First-principles data

| Crystal | Space group | Case | Method | Remark | γ_surf [J/m2] |
|---|---|---|---|---|---|
| CaMgSi₂P₄ | #82 | (100) facet, t_film = 15.8 Å | HSE06 | doubtful: it includes the strain energy of another functional's geometry | 0.8 |
| vanadium nitride (V₈N) | #136 | (100) facet, t_film = 4.3 Å | HSE06 | doubtful: it includes the strain energy of another functional's geometry | 3.0 |